First-principles data

We ran binary-encounter-Bethe (BEB) theory on G0W0 levels//ωB97X-D3(BJ) on gaseous TaClBr3 (name: tribromochlorotantalum) (remark: not checked against measurements) and found that its total ionization cross section at an incident electron energy of 8 eV is 0.0879 Å², its total ionization cross section at an incident electron energy of 10 eV is 0.339 Å², its total ionization cross section at an incident electron energy of 12 eV is 0.949 Å², its total ionization cross section at an incident electron energy of 15 eV is 4.39 Å², its total ionization cross section at an incident electron energy of 20 eV is 9.84 Å² and its total ionization cross section at an incident electron energy of 30 eV is 16.2 Å².
We ran HSE06 on a pair made of a gallium interstitial and substitutional boron on the gallium site in wurtzite GaN [P6<sub>3</sub>mc] (charge 0, spin 1/2, about Cs symmetry, nucleus: N with 4 Ga at 1.94 to 1.95 Å, 3.74 Å from the atom with the most spin, mean of 2 alike) and found that its ¹⁴N HFC principal value A<sub>ii</sub> (lowest in magnitude) is 8.17 MHz, its principal component of A(¹⁴N) with the second-largest magnitude is 8.19 MHz, its principal ¹⁴N hyperfine coupling constant of largest magnitude is 12.2 MHz and its core polarisation term of the ¹⁴N isotropic HFCC is -1.13 MHz.
When S randomly substituted for Ru in Ru [P6<sub>3</sub>/mmc] (12.0 per 100 lattice sites) is calculated with PBEsol (remark: many defects may have changed form on relaxing), the closest S···S contact is 2.93 Å, the shortest S–Ru distance is 2.18 Å and the closest Ru···Ru contact is 2.46 Å.
We ran r2SCAN on a Ga atom (bonded to 4 O at 1.84 to 1.89 Å) (the lower in coupling of 2 such) in non-crystalline Ga<sub>2</sub>O<sub>3</sub> (defect-free, quenched sample 7) (remark: such values missed their lab check; a learned potential made the glass) and found that its nuclear quadrupole coupling constant C_Q of ⁷¹Ga is -5.3 MHz and its electric field gradient asymmetry parameter is 0.54.